{"formula": "orthorhombic Cu2ZnSiS2Se2", "sg": "Fmm2", "case": "Si-site B, 1/4 substitution", "xc": "HSE06", "remark": "doubtful: it includes the strain energy of another functional's geometry", "substitutional energy [eV]": 1.77}
{"formula": "rhombohedral AgInSe2", "sg": "R-3m", "case": "Se-site Te, 1/26 substitution", "xc": "PBEsol", "substitutional energy [eV]": 0.41}
{"formula": "Ir5CoAl4", "case": "(110) slab, t ≈ 8 Å, outermost Co atoms replaced with Rh", "xc": "PBEsol", "vacuum work function [eV]": 5.07}
{"formula": "m-ZrO2", "case": "Zr-site W, 1/8 substitution", "xc": "SCAN", "total spin moment m_s of the cell [Bohr magnetons]": 2}
{"formula": "Zr2WVC4", "sg": "R3m", "case": "(11-20) surface, 7.9 Å film", "xc": "N12", "remark": "doubtful: it includes the strain energy of another functional's geometry", "surface energy per unit area [J m-2]": 2.89}
{"formula": "orthorhombic La2Zn2Al3", "sg": "Cmcm", "xc": "mBEEF", "remark": "doubtful: it includes the strain energy of another functional's geometry", "ΔE_f [eV per atom]": -0.44}
{"formula": "tetragonal Zr2VAuN", "sg": "P4/mmm", "xc": "HSE06", "elastic modulus C33 [GPa]": 413.2, "elastic modulus C44 [GPa]": 68.94, "VRH Poisson's ratio": 0.288}
{"formula": "CeNiSi4", "sg": "Cmcm", "xc": "PBEsol", "ΔE_f [eV per atom]": -0.52}
{"formula": "4Hb-TaS2", "xc": "BEEF-vdW", "average DOS within approximately ±0.4 eV of the Fermi level [states/eV per atom]": 0.536}
{"formula": "ScPdNi4", "sg": "F-43m", "case": "Y substituting for Sc, 1 in 4", "xc": "r2SCAN", "substitutional energy [eV]": 0.38}
{"formula": "tetragonal SrCu2SiS4(100) surface", "sg": "I-42m", "case": "6.1 Å slab", "xc": "HSE06", "electron affinity [eV]": 3.17}
{"formula": "monoclinic Fe10Si(100) surface", "sg": "C2/m", "case": "9.9 Å slab", "xc": "PBEsol", "vacuum work function [eV]": 4.13}